1. fluorite-type CoSi2 (space group Fm-3m), (111)-oriented surface, film thickness 12.3 Å: WC average DOS within approximately ±0.2 eV of the Fermi level 0.517 states/eV per atom
2. ordered MoS1.5Se0.5 (space group P3m1), neutral native S interstitial, 24-atom supercell, referenced to the pure elements: DFT (PBE) (remark: doubtful: it includes the strain energy of another functional's geometry) energy of formation 3.38 eV